6-fold site of α-AlF$_3$(01$\bar{1}$2), reaction AlI3* → Al vacancy + AlI3(g) at a top Al atom (originally bonded to 6 F), 1.92 nm² cell | RPBE//r2SCAN+rVV10 (remark: not checked against measurements; a state may be metastable) | energy to desorb the etch product 0.48 eV
m-HfO$_2$($\bar{1}$11) fluorinated to 18.3 F per nm², reaction Hf(NH2)* + 3 F* → Hf vacancy + HfF3(NH2)(g) at a top Hf atom (originally bonded to 6 F; already out on the surface, 6.3 Å from its lattice site), in a rebuilt form of the surface, 1.31 nm² cell | rev-vdW-DF2//r2SCAN+rVV10 (remark: not checked against measurements; the surface has many rebuilt forms, and lower ones may exist; the surface is metastable, as it has a lower form) | energy to desorb the etch product 2.31 eV